Simulation summary

- SbAsSSe2 [C2/m]: r2SCAN+rVV10+SOC (remark: doubtful: the cell and its end members may not have kept one structure) energy of mixing from Sb2SSe2 and As2SSe2 in the R-3m structure 16.10 meV/atom